First-principles data

formula & symmetry & case & method & result \\
\hline
LuF3 (lutetium trifluoride) & P-3c1 & (0001) facet, 6.8-Å-thick slab & DFT (PBEsol) & average nearest-neighbor distance 2.239 Å; slab thickness between the outermost nuclei 5.712 Å; shortest interatomic distance 2.191 Å \\
PtNiGeSi & Pmn21 & (100) surface, 5.3 Å film & DFT (PBEsol) & average nearest-neighbor distance 2.329 Å; slab thickness between the outermost nuclei 3.533 Å; shortest interatomic distance 2.280 Å \\
(100)-oriented Mg2SnSiN4 surface & I-4 & 9.4-Å-thick slab & DFT (PBEsol) & average nearest-neighbor distance 1.865 Å; slab thickness between the outermost nuclei 8.608 Å; shortest interatomic distance 1.728 Å \\
(100)-oriented rutile tungsten dioxide surface & P42/mnm & 12.5-Å-thick slab & DFT (PBE) & average nearest-neighbor distance 1.946 Å; slab thickness between the outermost nuclei 12.57 Å; shortest interatomic distance 1.875 Å \\
(11-20)-oriented Mg3ZnO4 surface & R-3m & 7.6-Å-thick slab & DFT (PBE) & average nearest-neighbor distance 2.051 Å; slab thickness between the outermost nuclei 5.993 Å; shortest interatomic distance 1.991 Å \\
(100)-oriented TaMoN surface & P4/nmm & 4.6-Å-thick slab & DFT (PBE) & average nearest-neighbor distance 2.057 Å; slab thickness between the outermost nuclei 3.092 Å; shortest interatomic distance 1.997 Å \\
(110)-oriented HfTi3 surface & P4/mmm & 6.4-Å-thick slab & DFT (PBE) & average nearest-neighbor distance 2.811 Å; slab thickness between the outermost nuclei 4.265 Å; shortest interatomic distance 2.753 Å \\
ZrTiO4 (zirconium titanate) & C2/m & (100) facet, 12.2-Å-thick slab & DFT (PBEsol) & average nearest-neighbor distance 1.902 Å; slab thickness between the outermost nuclei 10.44 Å; shortest interatomic distance 1.725 Å \\
beta-brass (CuZn) & Pm-3m & (110) facet, 10.3-Å-thick slab & DFT (PBEsol) & average nearest-neighbor distance 2.503 Å; slab thickness between the outermost nuclei 8.436 Å; shortest interatomic distance 2.474 Å \\
(100)-oriented LaSi2NbO8 surface & I-4m2 & 10.3-Å-thick slab & DFT (PBEsol) & average nearest-neighbor distance 1.736 Å; slab thickness between the outermost nuclei 9.231 Å; shortest interatomic distance 1.598 Å \\
(10-10)-oriented YAl2N3 surface & P-3m1 & 5.4-Å-thick slab & DFT (PBE) & average nearest-neighbor distance 1.888 Å; slab thickness between the outermost nuclei 4.177 Å; shortest interatomic distance 1.830 Å \\
Ca2N (dicalcium nitride) & R-3m & (11-20) facet, 7.1-Å-thick slab & r2SCAN meta-GGA & average nearest-neighbor distance 2.239 Å; slab thickness between the outermost nuclei 5.404 Å; shortest interatomic distance 2.190 Å \\
(010)-oriented MgCdZn2Te4 surface & Cm & 9.0-Å-thick slab & DFT (PBE) & average nearest-neighbor distance 2.679 Å; slab thickness between the outermost nuclei 7.330 Å; shortest interatomic distance 2.615 Å \\
(001)-oriented rutile hafnia surface & P42/mnm & 4.8-Å-thick slab & DFT (PBEsol) & average nearest-neighbor distance 1.983 Å; slab thickness between the outermost nuclei 3.067 Å; shortest interatomic distance 1.964 Å \\
(11-20)-oriented Li2NbBiO6 surface & R-3 & 5.3-Å-thick slab & DFT (PBE) & average nearest-neighbor distance 1.954 Å; slab thickness between the outermost nuclei 4.761 Å; shortest interatomic distance 1.770 Å \\
WSSe & Cm & two-dimensional structure, 1L nanosheet & r2SCAN+D3(BJ) & average nearest-neighbor distance 2.445 Å; separation of the outermost nuclei along the surface normal 3.434 Å; lattice constant a 3.236 Å; lattice parameter b 5.593 Å \\